{"compound": "wolframite-type iron tungstate", "method": "DFT (PBEsol)", "minimum first-shell coordination distance d_min of Fe [Å]": 2.045, "longest center-to-vertex distance in the Fe coordination polyhedron [Å]": 2.065}